Calculated properties

We ran HSE06 hybrid DFT on the (110) surface plane of AgP3O8 in C2/m, No. 12 (12.3 Å film) and found that its electron affinity χ is 3.19 eV.
We ran HSE06+D3(BJ) on an atomically thin sheet of W2Mo3S4Se6 in Cm, No. 8 (1 layer) and found that its electron affinity χ is 3.84 eV.
We ran HSE06 hybrid DFT on the (11-20) surface of LiSn3BiTe5 in R3m (4.4 Å film) and found that its electron affinity χ is 3.50 eV.
When the (11-20) surface plane of Cd3STe2 in P3m1, No. 156 (11.1 Å film) is calculated with r2SCAN+D3(BJ)-ATM, the electron affinity χ is 3.98 eV.
When the (110) surface plane of Ca2AuBi in Fm-3m, No. 225 (10.6 Å film) is calculated with LAK, the electron affinity χ is 3.14 eV.
When a neutral O vacancy in a sheet of VOF3 (40-atom cell) is calculated with BEEF-vdW (remark: doubtful), the electron affinity χ is 6.77 eV.
We ran HSEsol+SOC on the (11-20) surface plane of InAlPSb in R3m, No. 160 (4.2 Å film) and found that its electron affinity χ is 3.56 eV.
We ran r2SCAN meta-GGA on the (11-20) surface plane of Mn2SnF6 in P-31m, No. 162 (8.3 Å film) and found that its electron affinity χ is 2.29 eV.
When a (110)-oriented film of SrMnZrN3 (about 9 Å thick (on the ordered crystal's own axes)) is calculated with HISS (remark: doubtful: this k-mesh is coarse for a metal), the electron affinity χ is 2.15 eV.
We ran PBEsol+D3+SOC on an atomically thin sheet of GaSF in P3m1, No. 156 (1 layer) (remark: doubtful) and found that its electron affinity χ is 3.61 eV.
We ran HSEsol on a (110)-oriented film of Cs2TlMnCl6 (about 8 Å thick (on the ordered crystal's own axes)) (remark: doubtful: this k-mesh is coarse for a metal) and found that its electron affinity χ is 5.31 eV.
When the (010) surface plane of GaAl2As3 in Pmn2_1, No. 31 (12.1 Å film) is calculated with DFT (PBEsol), the electron affinity χ is 4.30 eV.